Computed values

| formula | symmetry | system | functional | remark | result |
|---|---|---|---|---|---|
| YCuF<sub>6</sub> | R-3 | at 300 K | DFT (r2SCAN) | - | frequency below which phonons contribute 50% of κ<sub>L</sub> 38 cm^-1; frequency below which phonons contribute 90% of κ<sub>L</sub> 186 cm^-1 |
| FeCo<sub>2</sub>B | Pnma | at 300 K | DFT (r2SCAN) | - | median mean free path (MFP) of heat-conducting phonons 26 nm; median group speed of heat-conducting phonon modes 3.3 km s⁻¹; median heat-carrier lifetime 7.8 ps |
| Ba2YWO6 | C2/m | - | hybrid DFT (HSE06) | - | high-frequency dielectric constant 4.53; refractive index (RI) 2.13; double refraction 0.088; normal-incidence reflectivity from ε<sub>∞</sub> 0.130; optical polarizability 19.3 Å³ per formula unit |
| Ca<sub>3</sub>BiSb | Pmmn | - | r2SCAN and r2SCAN+rVV10 | has imaginary modes | high-frequency dielectric constant 9.50; refractive index (RI) 3.08; double refraction 0.115; normal-incidence reflectivity from ε<sub>∞</sub> 0.260; optical polarizability 29.4 Å³ per formula unit; highest longitudinal-optic (LO) polar mode frequency 241 cm^-1 |
| Zr<sub>2</sub>O(AsO<sub>4</sub>)<sub>2</sub> | Cmce | at 600 K | DFT (r2SCAN) | - | κ<sub>L</sub> along a in a single 100 nm grain 1.7 W/m·K; lattice thermal conductivity along the b axis within a single 100 nm grain 2.0 W/m·K; lattice thermal conductivity along the c axis within a single 100 nm grain 1.8 W/m·K |
| Ba<sub>8</sub>Bi<sub>4</sub>OF<sub>2</sub> | I4/mmm | holes | HSE06+SOC | - | Seebeck coefficient (1e+18 cm⁻³ doping, 900 K) 122 uV/K; Seebeck coefficient (1e+19 cm⁻³ doping, 900 K) 241 uV/K; Seebeck coefficient (1e+20 cm⁻³ doping, 900 K) 125 uV/K |
| C<sub>6</sub>H<sub>12</sub>Cl<sub>2</sub>GeSe<sub>2</sub> | Cmc2<sub>1</sub> | n-type conduction | HSE06+SOC | - | Seebeck coefficient (1e+18 cm⁻³ doping, 900 K) -736 uV/K; Seebeck coefficient (1e+19 cm⁻³ doping, 900 K) -537 uV/K; Seebeck coefficient (1e+20 cm⁻³ doping, 900 K) -340 uV/K; Seebeck coefficient (1e+21 cm⁻³ doping, 900 K) -147 uV/K |
| NH<sub>4</sub>Ni(HCO<sub>2</sub>)Cl<sub>2</sub> | C2/c | - | r2SCAN+U+rVV10 | - | theoretical band gap 3.2 eV |
| CdZn<sub>3</sub>O<sub>4</sub> | Pmn2<sub>1</sub> | holes | HSE06+SOC | - | Seebeck coefficient (1e+18 cm⁻³ doping, 300 K) 622 uV/K; Seebeck coefficient (1e+19 cm⁻³ doping, 300 K) 425 uV/K; Seebeck coefficient (1e+20 cm⁻³ doping, 300 K) 236 uV/K; Seebeck coefficient (1e+21 cm⁻³ doping, 300 K) 95 uV/K |
| actinium bromide | P6<sub>3</sub>/m | holes | HSE06+SOC | - | highest power factor normalised by the relaxation time at 300 K 10 ×10¹⁰ W/(m K² s); highest power factor normalised by the relaxation time at 600 K 20 ×10¹⁰ W/(m K² s); highest power factor normalised by the relaxation time at 900 K 25 ×10¹⁰ W/(m K² s) |
| In<sub>2</sub>GeS<sub>4</sub> | Pnma | - | r2SCAN+SOC | The undoped crystal's own electrons and holes change the coefficient by 10 μV/K or more up to 10¹⁸ per cm³ at 900 K, and the second set's often at heavier doping and lower temperature too. Those values hang on the gap, and on giving electrons and holes the same relaxation time. r2SCAN usually makes a gap too narrow. HSE06 gives these bands a gap of 1.30 eV | S (undoped, τ ∝ 1/DOS, 600 K) -752 uV/K; S (undoped, τ ∝ 1/DOS, 900 K) -512 uV/K |
| LaPdIn | P-62m | - | DFT (r2SCAN) | - | per-axis rms displacement of La atoms from equilibrium at 0 K 0.039 Å; per-axis rms displacement of Pd atoms from equilibrium at 0 K 0.044 Å; per-axis rms displacement of In atoms from equilibrium at 0 K 0.041 Å |